Ca2ZnO2ClBr (I4mm, No. 107)
functional: DFT (PBEsol)
static k value: 16

Rb2HOBr (P2_1/m, No. 11)
functional: DFT (PBEsol)
static k value: 7

Na2YBiTe3Se (Pm, No. 6), (010)-plane biaxial strain: -1%
functional: DFT (PBEsol)
static k value: 22

InGaAl2P3As (Cm, No. 8)
functional: r2SCAN meta-GGA
static k value: 11

Rb2LuGaBrCl5 (P1, No. 1)
functional: r2SCAN meta-GGA
static k value: 12

InTaO4 (C2/m, No. 12)
functional: r²SCAN+D3(BJ)
static k value: 14

Sr2CaSe3 (P-3m1)
functional: DFT (PBEsol)
static k value: 12

AgAuAl2O4 (P-6m2, No. 187)
functional: DFT (PBEsol)
static k value: 12